Computed values

orthorhombic Si6C3Sn2Ge (Fmm2) was studied in HSE06 hybrid DFT, where its hole conductivity effective mass (directional harmonic mean) equals 0.309 m_e and its excess enthalpy over a mechanical mixture of Fmm2 Si2CSn and Fmm2 Si2CGe equals 0.995 meV/atom.